zirconium tantalum carbide (Zr4TaC5) (space group I4/mmm, No. 139), uniaxial strain ∥ [100]: +0.8%; PBEsol; DOS within ~0.2 eV of EF 0.205 states/eV per atom; energy relative to the unstrained structure 0.993 meV atom⁻¹; applied uniaxial stress (σ > 0 for tension) 3.359 GPa
hafnium niobium silicide (HfNb3Si4) (space group Pm, No. 6), uniaxial strain ∥ [100]: +2.4%; PBE; DOS within ~0.2 eV of EF 0.528 states/eV per atom; energy relative to the unstrained structure 7.030 meV atom⁻¹; applied uniaxial stress (σ > 0 for tension) 5.817 GPa